Ba1 S3 Th1 (space group Pnma, no. 62); r²SCAN; B_0 58 GPa
(010) B4 Nb3 Rh2 surface (space group Immm, no. 71); RPBE (remark: on (010), C next to Rh, O to Nb); RPBE energy of CO2 fragments coadsorbed on neighboring sites -0.60 eV
(110) Pd11 Se10 surface (space group P4/mmm, no. 123); r²SCAN; r2SCAN energy change on adsorption of CH4 without dissociation -0.15 eV
Ni1 Si2 Zr1 (space group P4/nmm, no. 129); r²SCAN; ΔH_f -0.67 eV per atom